step NbCl2* + H* → NbCl* + HCl* on NbSi2(10-12) with Si termination | RPBE//rev-vdW-DF2 (remark: this method puts whole depositions too far uphill; the surface itself rearranges) | reaction energy (each species adsorbed separately) 0.70 eV
zinc-blende SiGe [F-43m], Nb on Si's site, an ordered alloy, net spin 0 μB at charge +1 and 1 μB at charge 0 | r2SCAN (remark: one charge would lose its carrier to a band; such energies were too low in their lab check) | vertical emission energy if radiative (electron capture at charge +1) 0.43 eV | vertical photoionization energy (hole release from charge +1) 0.34 eV
gas-phase reaction PbBr3 → PbBr2 + Br | a collision-limit estimate on PBE0-D3(BJ) (remark: not checked against measurements) | log10 of an upper bound on the high-pressure rate constant in s⁻¹ (200 °C) 6.0 | log10 of an upper bound on the high-pressure rate constant in s⁻¹ (300 °C) 7.8 | log10 of an upper bound on the high-pressure rate constant in s⁻¹ (400 °C) 9.0
gaseous Ir(hfac), name: (hexafluoroacetylacetonato)iridium | r2SCAN-D4//ωB97X-D3(BJ) (remark: not checked against measurements) | vertical ionization energy 8.00 eV | adiabatic ionization energy 7.96 eV | adiabatic electron affinity 1.87 eV | anion vertical detachment energy 2.11 eV
WH2Cp2 adsorbed on W(110) | RPBE//rev-vdW-DF2 (remark: the same calculation in rev-vdW-DF2 missed its lab check; some starts fell apart, so it may be short-lived) | adsorption energy (negative if bound) -2.82 eV | formation energy (against W(s), CH4(g) and H2(g)) 10.68 eV
gas-phase dissociation YH2(OH)⁺ (rearranged) → YH2⁺ + OH | ωB97M-V//ωB97X-D3(BJ) (remark: not checked against measurements) | dissociation energy at 0 K 4.65 eV
α-quartz SiO2 [P3221], Al on Si's site next to interstitial Cu, charge +1, spin 1/2, about C1 symmetry, nucleus: Si with 4 O at 1.59 to 1.64 Å, 2.8 Å from the atom with the most spin | PBEsol on HSE06 geometries (remark: the isotropic part lacks core polarization) | isotropic ²⁹Si hyperfine coupling a 4.26 MHz | axial ²⁹Si hyperfine coupling b (A∥ = a + 2b) 0.62 MHz
(110) face of silicon in which every outermost atom carries one hydrogen atom, reaction Si2H6 → SiH2(SiH3)* + H* (opening one of the surface's Si-Si bonds), 1.25 nm² supercell | ωB97M-V//r2SCAN+rVV10 (remark: not checked against measurements) | reaction energy (from the separated reactants to the adsorbed products) 0.69 eV
SiF2I on Si-terminated TaSi2(10-12) | RPBE//rev-vdW-DF2 (remark: the same calculation in rev-vdW-DF2 missed its lab check) | formation energy (against HF(g), SiH4(g), HI(g) and H2(g)) -3.06 eV
polar orthorhombic (Pca21) ZrO2 with La on 6.25% of the cation sites and compensating vacancies on 1.56% of the O sites, (111) film at -2% biaxial strain, one quasi-random Zr30La2O63 cell, single domain, axis 1 the long one and 3 along the polarization as counted from fluorite | PBEsol (remark: not checked against measurements) | piezoelectric constant e33 -1.73 C/m² | piezoelectric constant e31 -0.85 C/m² | piezoelectric constant e32 -1.94 C/m² | piezoelectric constant e15 -0.01 C/m² | piezoelectric constant e24 0.79 C/m²
amorphous In-Ga-Zn-O (In:Ga:Zn = 1:1:2), O atom (bonded to 2 Ga and 1 Zn at 1.87 to 1.91 Å), quenched, defect-free, sample ID 6 | r2SCAN (remark: such values missed their lab check; a learned potential made the glass) | quadrupole coupling C_Q of ¹⁷O 6.82 MHz | field-gradient asymmetry η 0.50
gas-phase reaction SnH3(OtBu) → SnH3 + OtBu | r2SCAN-D4//PBE0-D3(BJ) (remark: not checked against measurements) | bond dissociation enthalpy at 298 K 303.3 kJ/mol
Si27C18O45H54 model of organosilicate glass (SiCOH) with a methyl-to-silicon ratio of 2:3, reaction Si-O + HBr → Si-Br + H-O of one molecule with one Si-O bond, at one 1.64 Å bond picked for a low product, with the attacked Si bonded to 3 O and 1 C, and the leaving O to 2 Si at an angle of 134° to the bond, in the product | r2SCAN+rVV10 (remark: the glass is a bond-switching model) | Bader charge of the attacked Si 3.02 e | Bader charge of the leaving O -1.46 e | Bader charge of the molecule's Br -0.71 e | Bader charge of the transferred H 0.64 e
gaseous AuBr3, name: gold tribromide | ωB97M-V//ωB97X-D3(BJ) | change in the anion's energy on relaxing from the neutral's geometry -0.33 eV
aqueous Y(OH)F(H2O)-OY(OH)2(H2O) + HCl reaction (Y–O cleavage, Y2O3 cluster model), reactants plus 3 explicit H2O, preformed etchant complex conc. 1 M, incoming group attaches to the metal first | PBE0-D3(BJ)/SMD//B3LYP-D4 (remark: this method missed its lab check; includes the metal's uptake of water; the metal may hold too few waters; forms with a further bridge, which can be much lower, were left out) | Gibbs energy of the reactant complex relative to the separated reactants (25 °C) -109.2 kJ/mol | Gibbs energy of the first transition state relative to the separated reactants (Y-Cl forms, 25 °C) -89.8 kJ/mol | Gibbs energy of the intermediate relative to the separated reactants (with the bond whole and a new group other than water on the metal, 25 °C) -120.3 kJ/mol | Gibbs energy of the second transition state relative to the separated reactants (Y-O breaks, 25 °C) -80.3 kJ/mol | Gibbs energy of the product complex relative to the separated reactants (25 °C) -90.7 kJ/mol
the aqueous reaction HOOCCOOH + Zn(OH)(OIn(OH)2(H2O))(H2O)2 → In(OH)2(OC(O)(C(O)(OH)))(H2O) + Zn(OH)2(H2O)2, undissociated molecules at 1 mol/L in pure water, no explicit solvent | ωB97M-V/C-PCM//B3LYP-D4 (remark: checked against only a few measurements) | Gibbs energy of reaction at 25 °C 39.6 kJ/mol
titanium–zinc neutral-atom pair in isolation, lowest potential curve found, separated-atom asymptote set to zero | scalar-relativistic ωB97M-V (remark: not checked against measurements) | interaction energy (0.5 Å apart) 1151.1 eV | interaction energy (0.6 Å apart) 605.5 eV | interaction energy (0.7 Å apart) 346.3 eV | interaction energy (0.8 Å apart) 211.9 eV | interaction energy (0.9 Å apart) 134.7 eV | interaction energy (1 Å apart) 86.69 eV
low-density non-crystalline InGaZnO4 (mass density 5.53 g/cm³), O atom (neighbours In at 2.03 Å (which has 5 O), In at 2.09 Å (6 O), In at 2.16 Å (4 O); 3.35 Å from the defect) at an O vacancy (charge 0; the missing O was bonded to 3 In and 1 Ga; nearest metals In at 1.7 Å, Ga at 1.8 Å, In at 2.4 Å, In at 2.6 Å and Zn at 3.3 Å) | r2SCAN with half a core hole (remark: such values missed their lab check; a learned potential made the glass) | shift of the onset of the O K-edge absorption (relative to the same atom without the defect) -0.27 eV | shift of the centroid of the O K-edge absorption (relative to the same atom without the defect) 0.07 eV
a shorted capacitor of wurtzite Al0.67Sc0.33N (0001) between Ru(0001) electrodes, 8 cation planes thick, ordered alloy with zigzag chains of the rarer cation, hcp Ru strained to fit the film, abrupt single-domain model | LDA on r2SCAN+rVV10 geometries (remark: the same calculation in HSE06 missed its lab check) | electron barrier (interface that the polarization points away from) 1.12 eV | electron barrier (interface that the polarization points toward) 1.41 eV | hole barrier (interface that the polarization points away from) 1.68 eV | hole barrier (interface that the polarization points toward) 1.40 eV
single Re atom on freestanding pristine monolayer 1T-HfS2 | r2SCAN+rVV10 (remark: this method missed its lab check; may not be converged) | energy relative to bulk Re (at its deepest site) 4.12 eV | energy relative to bulk Re (at the transition state for passing through) 6.02 eV
bare Cu(111) slab, reaction [C4H4N]* + HfCl4 → Cl* + [C4H4N]HfCl3* at a full inhibitor layer of pyrrole (bound by pyrrole → C4H4N* + ½ H2; 4.0 per nm²), lateral cell area 1.48 nm², under 10 Pa of gas | transition-state theory on rev-vdW-DF2//r2SCAN+rVV10 (remark: not checked against measurements; an unconfirmed saddle; with estimated vibrations) | log10 of the net rate per site in s⁻¹, ignoring competing reactions (150 °C) 4.2 | log10 of the net rate per site in s⁻¹, ignoring competing reactions (250 °C) 3.9 | log10 of the net rate per site in s⁻¹, ignoring competing reactions (350 °C) 1.7
baddeleyite (zirconium dioxide), F–Si complex (F_O–Si_Zr), charge +1, on the O site with 3 Zr at 2.05 to 2.16 Å, atom: Si with 5 O at 1.71 to 1.83 Å, part of the defect | HSE06 ΔSCF on r2SCAN geometries (remark: such values missed their lab check; the frozen core may make Si's shifts 10 to 20% too large) | core-level Si 2p binding-energy shift (relative to Si on Zr's site at charge 0) 0.40 eV
B3 aluminium phosphide, O interstitial defect (O_i), charge state -2 | r2SCAN | distance from O to Al (the 4 nearest Al) 1.96 Å | stretching force constant between O and Al (the 4 nearest Al) 2.5 eV/Å² | distance from O to P (the 6 nearest P) 2.89 Å | stretching force constant between O and P (the 6 nearest P) 3.1 eV/Å²
non-crystalline RuO2 skin on Ru(0001) carrying 3.8 OH groups per nm² (native oxide of ruthenium, modelled), reaction Ru(tmm)(CO)3 → C7H5O3Ru* + H* (by C-H scission; Ru(tmm)(CO)3 = tricarbonyl(trimethylenemethane)ruthenium), 1.57 nm² supercell | RPBE//r2SCAN+rVV10 (remark: r2SCAN+rVV10 missed its lab check on barriers; its electronic state is in doubt; one patch of a glass that a learned potential made) | transition-state energy (relative to the separated reactants) 2.33 eV
gas-phase dissociation ZnMeCl → ZnCl + CH3 | CCSD(T)//ωB97X-D3(BJ) (remark: not checked against measurements) | bond dissociation energy at 0 K 3.30 eV
the second intermediate in the aqueous cleavage of the Si-O bond of SiF3-OSiH3 (a cluster model of SiO2) by HO2⁻ (keeping its O-O bond), 3 further explicit waters, etchant at 1 mol/L, associative path; at this point: adduct | ωB97M-V/SMD//B3LYP-D4 | Si-O Wiberg bond order (bond to the leaving group) 0.56 | intrinsic atomic orbital charge on the central Si 1.93 e | intrinsic atomic orbital charge on the leaving O -1.02 e
a-In-Zn-O (cation ratio In:Zn = 1:1), In atom (neighbours O at 2.10, 2.16, 2.17, 2.20 and 2.21 Å; nearest metal Zn at 3.05 Å; 2.19 Å from the defect) at an O vacancy (charge +1; the missing O was bonded to 3 In; nearest metals In at 2.2 Å, In at 2.2 Å, In at 2.4 Å, Zn at 3.2 Å and Zn at 3.4 Å) | LAK on r2SCAN geometries (remark: not checked against measurements; a learned potential made the glass; it may ionize in a larger cell; the isotropic part lacks core polarization; this form is never the stable one in HSE06) | isotropic ¹¹⁵In hyperfine coupling 920 MHz | principal ¹¹⁵In hyperfine value (smallest in size) 884 MHz | principal ¹¹⁵In hyperfine value (middle in size) 885 MHz | principal ¹¹⁵In hyperfine value (largest in size) 990 MHz
monoclinic Hf0.5Zr0.5O2 (P21/c) alloyed with Ce at 6.25% of the metal sites, epitaxially strained to the (111) plane of the polar phase at -1% biaxial strain, in its own lowest-energy orientation, single Hf15Zr15Ce2O64 SQS | r2SCAN+rVV10 (remark: not checked against measurements; the monoclinic phase is strongly distorted) | mean static permittivity (at fixed strain) 28.0 | static permittivity normal to the film (at fixed strain, with its long axis at about 55° to the film's normal, its twofold axis at about 55° to the film's normal and the normal within its acute angle) 25.2 | mean optical permittivity 4.86 | lowest principal static permittivity (at fixed strain) 17.3 | middle principal static permittivity (at fixed strain) 24.7 | highest principal static permittivity (at fixed strain) 42.0
gaseous SiFClBr2⁻, doublet, anion of: dibromochlorofluorosilane | ωB97X-D3(BJ) | zero-point energy 0.164 eV | lowest harmonic wavenumber 72 cm-1 | highest harmonic wavenumber 824 cm-1
free-standing (100)-cut slab of Pbca TiO2 (brookite) containing 6 layers of metal atoms, Miller indices referred to a 9.2 × 5.4 × 5.1 Å cell, 1 NH3 adsorbed per 28 Å² surface cell on each side | r2SCAN+rVV10 (remark: the same calculation in HSE06 missed its lab check; sensitive to the arrangement of H; the k-mesh can miss a band edge) | ionisation energy (from the bulk band edge, mean of both faces) 6.12 eV
gallium(III) nitride (GaN), Mn substitutional on Ga (Mn_Ga), charge q = 0, 2S = 4, direction-averaged | PBEsol (partly with r2SCAN force constants) + T-matrix and Boltzmann transport (remark: the same calculation in r2SCAN missed its lab check; leaves out scattering by the defect's spin or reorientation; from a small supercell, whose images affect the defect strongly; sensitive to a small gap between the defect's levels) | threshold defect concentration (lowering the lattice thermal conductivity at 300 K by 10%) 1.3e+19 cm⁻³ | threshold defect concentration (lowering the lattice thermal conductivity at 300 K by 50%) 1.6e+20 cm⁻³
interstitial hydrogen in amorphous indium gallium oxide (In:Ga = 1:1), realization no. 7 of the 180-atom cell | DD-PBE0 + transition-state theory with r2SCAN prefactors (remark: a learned potential made the glass; the activation energy is too high, to judge by measurements) | activation energy of the defect's diffusivity (charge +1, 100 to 400 °C) 1.68 eV | log10 of the diffusivity's Arrhenius prefactor in cm²/s (charge +1, 100 to 400 °C) -0.9